Computed values

Within DFT (r2SCAN), Al7ZnBa2 (P-4m2, no. 115) (remark: metallic, and in good metals electrons carry most of the heat) is found to have an electronic contribution to the thermal conductivity at 300 K (Wiedemann–Franz law) of 27 W m⁻¹ K⁻¹, a B/G of 1.53, a longitudinal speed of sound of 5.18 km/s, a transverse sound velocity of 3.06 km/s, an average acoustic velocity of 3.39 km/s, a Debye temp. of 353 K and a minimum lattice contribution to the thermal conductivity of 0.77 W m⁻¹ K⁻¹.
Sc3ZrSn2 (P-4m2) was studied in DFT (r2SCAN) (remark: metallic, and in good metals electrons carry most of the heat), where its electronic contribution to the thermal conductivity at 300 K (Wiedemann–Franz law) equals 8.4 W m⁻¹ K⁻¹, its B/G equals 1.90, its longitudinal speed of sound equals 4.95 km/s, its transverse sound velocity equals 2.75 km/s, its average acoustic velocity equals 3.06 km/s, its Debye temp. equals 317 K and its minimum lattice contribution to the thermal conductivity equals 0.70 W m⁻¹ K⁻¹.
Within DFT (r2SCAN), C14 Mg2Sr (P63/mmc, no. 194) (remark: metallic, and in good metals electrons carry most of the heat) is found to have an electronic contribution to the thermal conductivity at 300 K (Wiedemann–Franz law) of 32 W m⁻¹ K⁻¹, a B/G of 1.54, a longitudinal speed of sound of 4.60 km/s, a transverse sound velocity of 2.71 km/s, an average acoustic velocity of 3.00 km/s, a Debye temp. of 283 K and a minimum lattice contribution to the thermal conductivity of 0.56 W m⁻¹ K⁻¹.
HfGeTe (P4/nmm, no. 129) was studied in r²SCAN+rVV10 (remark: metallic, and in good metals electrons carry most of the heat), where its r²SCAN Wiedemann-Franz electronic thermal conductivity κ_el at 300 K equals 45 W m⁻¹ K⁻¹, its B/G equals 1.21, its longitudinal speed of sound equals 3.41 km/s, its transverse sound velocity equals 2.14 km/s, its average acoustic velocity equals 2.35 km/s, its Debye temp. equals 247 K and its minimum lattice contribution to the thermal conductivity equals 0.53 W m⁻¹ K⁻¹.
Within DFT (r2SCAN), CoHoC2 (Amm2, no. 38) (remark: metallic, and in good metals electrons carry most of the heat) is found to have an electronic contribution to the thermal conductivity at 300 K (Wiedemann–Franz law) of 13 W m⁻¹ K⁻¹, a B/G of 1.75, a longitudinal speed of sound of 6.10 km/s, a transverse sound velocity of 3.47 km/s, an average acoustic velocity of 3.86 km/s, a Debye temp. of 506 K and a minimum lattice contribution to the thermal conductivity of 1.4 W m⁻¹ K⁻¹.
MnP-type ZrTe was studied in DFT (r2SCAN) (remark: metallic, and in good metals electrons carry most of the heat), where its electronic contribution to the thermal conductivity at 300 K (Wiedemann–Franz law) equals 9.1 W m⁻¹ K⁻¹, its B/G equals 1.84, its longitudinal speed of sound equals 4.63 km/s, its transverse sound velocity equals 2.60 km/s, its average acoustic velocity equals 2.89 km/s, its Debye temp. equals 295 K and its minimum lattice contribution to the thermal conductivity equals 0.64 W m⁻¹ K⁻¹.
antiperovskite SnY3C was studied in DFT (r2SCAN) (remark: metallic, and in good metals electrons carry most of the heat), where its electronic contribution to the thermal conductivity at 300 K (Wiedemann–Franz law) equals 22 W m⁻¹ K⁻¹, its B/G equals 1.28, its longitudinal speed of sound equals 5.60 km/s, its transverse sound velocity equals 3.46 km/s, its average acoustic velocity equals 3.82 km/s, its Debye temp. equals 398 K and its minimum lattice contribution to the thermal conductivity equals 0.85 W m⁻¹ K⁻¹.
Within DFT (r2SCAN), TiHfSi (P4/nmm, no. 129) (remark: metallic, and in good metals electrons carry most of the heat) is found to have an electronic contribution to the thermal conductivity at 300 K (Wiedemann–Franz law) of 22 W m⁻¹ K⁻¹, a B/G of 1.79, a longitudinal speed of sound of 5.53 km/s, a transverse sound velocity of 3.13 km/s, an average acoustic velocity of 3.48 km/s, a Debye temp. of 402 K and a minimum lattice contribution to the thermal conductivity of 0.99 W m⁻¹ K⁻¹.
Within DFT (r2SCAN), Ag2MgBa (R-3m, no. 166) (remark: metallic, and in good metals electrons carry most of the heat) is found to have an electronic contribution to the thermal conductivity at 300 K (Wiedemann–Franz law) of 46 W m⁻¹ K⁻¹, a B/G of 2.20, a longitudinal speed of sound of 3.20 km/s, a transverse sound velocity of 1.70 km/s, an average acoustic velocity of 1.90 km/s, a Debye temp. of 185 K and a minimum lattice contribution to the thermal conductivity of 0.39 W m⁻¹ K⁻¹.
Within DFT (r2SCAN), Pt5Nd (P6/mmm, no. 191) (remark: metallic, and in good metals electrons carry most of the heat) is found to have an electronic contribution to the thermal conductivity at 300 K (Wiedemann–Franz law) of 33 W m⁻¹ K⁻¹, a B/G of 2.54, a longitudinal speed of sound of 4.27 km/s, a transverse sound velocity of 2.17 km/s, an average acoustic velocity of 2.43 km/s, a Debye temp. of 274 K and a minimum lattice contribution to the thermal conductivity of 0.69 W m⁻¹ K⁻¹.
Ta4GeC2P (P-6m2, no. 187) was studied in DFT (r2SCAN) (remark: metallic, and in good metals electrons carry most of the heat), where its electronic contribution to the thermal conductivity at 300 K (Wiedemann–Franz law) equals 34 W m⁻¹ K⁻¹, its B/G equals 1.70, its longitudinal speed of sound equals 5.77 km/s, its transverse sound velocity equals 3.31 km/s, its average acoustic velocity equals 3.68 km/s, its Debye temp. equals 456 K and its minimum lattice contribution to the thermal conductivity equals 1.2 W m⁻¹ K⁻¹.
Within DFT (r2SCAN), Zn3Ti (P63/mmc, no. 194) (remark: metallic, and in good metals electrons carry most of the heat) is found to have an electronic contribution to the thermal conductivity at 300 K (Wiedemann–Franz law) of 25 W m⁻¹ K⁻¹, a B/G of 2.32, a longitudinal speed of sound of 5.09 km/s, a transverse sound velocity of 2.66 km/s, an average acoustic velocity of 2.98 km/s, a Debye temp. of 364 K and a minimum lattice contribution to the thermal conductivity of 0.98 W m⁻¹ K⁻¹.